bond scission of adsorbed PH3 that gives PH2* and H* on molybdenum (110) by optB88-vdW//rev-vdW-DF2 (remark: the same calculation in rev-vdW-DF2 missed its lab check; no saddle, as the path falls straight to the products; a reactant or product has no intact minimum; further bonds break past the saddle) -> E_max of the proposed path vs. gas-phase reactant -1.60 eV